Computed values

DFT (r2SCAN) predicts that KGaP2O7 (P21/c) has a volume of 13 Å³ per atom.
DFT (r2SCAN) gives Ga<sub>2</sub>Ag<sub>3</sub>La<sub>3</sub> (Cmcm, orthorhombic) a volume of 25 Å³ per atom.
DFT (r2SCAN) predicts that Ga<sub>3</sub>Pt<sub>2</sub>La<sub>3</sub> (P-62m, hexagonal) has a volume of 24 Å³ per atom.
DFT (r2SCAN) predicts that ZrCu2Al4 (P21/m) has a volume of 15 Å³ per atom.